PtPd14Bi (space group Amm2) by GGA-PBEsol → mean density of states in a window of roughly ±0.4 eV centred on E_F 1.492 states/eV per atom
MgMnAu2 (space group Fm-3m), (110) surface plane, 6.8 Å film by PBEsol+DMFT → long-time d-shell moment in the paramagnet (maximum over sites) 3.892 μ_B, largest unscreened (instantaneous) d-shell local moment 3.952 μ_B
Heusler FeCo2Ga by PBEsol+DMFT → long-time d-shell moment in the paramagnet (maximum over sites) 2.600 μ_B, largest unscreened (instantaneous) d-shell local moment 2.801 μ_B
Ba2AuSe (space group Pmmn), (001) surface plane, 9.4 Å film by DFT-LDA → work function φ 1.69 eV
Ti4Mo (space group I4/m) by MS1 (remark: doubtful: it includes the strain energy of another functional's geometry) → formation energy per atom -0.03 eV per atom
Nb2GaC MAX phase (space group P63/mmc), Zn substituting for Ga, 1 in 8 by PET-OMAD-S (machine-learned potential) → substitution energy 0.69 eV
CaNiPt3O8 (space group R-3m), point defect V_O^{0} (next to 1 Ni and 2 Pt), 26-atom cell by r2SCAN meta-GGA → theoretical largest spacing between adjacent energy levels near the Fermi level 1.238 eV, theoretical E_gap (HOMO-LUMO) 1.238 eV
Cs2ThI6 (space group P-3m1), (0001) surface plane, 6.8 Å film by r2SCAN meta-GGA → VBM depth below vacuum 6.25 eV
TiTaMo2 (space group Cmcm) by EAM (force field) → volume 16.5 A^3/atom
Pd5AgZn4 (space group P4/mmm), point defect Zn_Pd^{0} (13-fold site), 40-atom cell, from the pure elements by r2SCAN meta-GGA → formation enthalpy 0.56 eV
EuHg3 (space group P63/mmc) by GGA-PBEsol (remark: not the ground state) → lowest optical-branch frequency at the BZ center (negative for an imaginary mode) 18.60 1/cm
Zr5Sb3Se (space group P63/mcm), N substituting for Se, 1 in 4 by HSE06 hybrid DFT → substitution energy -0.78 eV
Sc2Pt2Ga3Al (space group Cm), (010) surface plane, 4.2 Å film by r2SCAN meta-GGA → theoretical electronic band gap 0.00 eV
Co3AgPd2Sb6 (space group R-3) by GGA-PBEsol → theoretical electronic band gap 0.00 eV
HfSnTe4 (space group P3m1), point defect Bi_Te (site 3 of 4), 1 in 16 by rVV10 → mean density of states in a window of roughly ±0.4 eV centred on E_F 0.450 states/eV per atom
ordered ZnS0.75Te0.25 (space group P-4m2), point defect Zn_Te^{0}, 32-atom cell by GGA-PBEsol → average outward displacement of the defect's nearest neighbors -0.128 angstrom, maximum host-atom displacement Δr_max 0.365 angstrom
CdGa2HfO6 (space group P-3m1), (11-20) surface, 5.1 Å film by HSE06 hybrid DFT → electron affinity 3.18 eV
BeZn4Te5 (space group Cm) by r2SCAN meta-GGA → strong-absorption onset (α = 10 μm⁻¹) 2.989 eV, reflectance at 589 nm 26.41 %, index of refraction n for 589 nm light 3.115, extinction coefficient κ (λ = 589 nm) 0.003, index of refraction n for 193 nm light 1.605, extinction coefficient κ (λ = 193 nm) 2.547
ZrTiS2Se2 (space group P2/m), 2D slab, 1 layer by r2SCAN+D3(BJ) → cleavage energy 0.37 J m-2
MgCoAs (space group Pnma), (010) surface plane, 3.9 Å film by HISS (remark: doubtful: it includes the strain energy of another functional's geometry) → γ_surf 1.15 J m-2
KNa2CrO4 (space group I-42m), (100) surface plane, 14.4 Å film by GGA-PBEsol → work function φ 3.30 eV
ordered W0.375Mo0.625 (space group Im-3m), point defect Fe_Mo (next to 8 Mo), 1 in 20 by r2SCAN meta-GGA → lattice parameter a 6.304 angstrom, mean dopant-site bond length (CN = 8) 2.731 angstrom, per-atom volume change ΔV/V_0 -0.540 %
HgZn4Se3STe (space group Pm) by PET-OMat-S+D3(BJ) (machine-learned potential) → volume 24.1 A^3/atom
MoAl5 (space group R-3c), point defect Mg_Mo, 1 in 8 by GGA-PBEsol → substitution energy 2.52 eV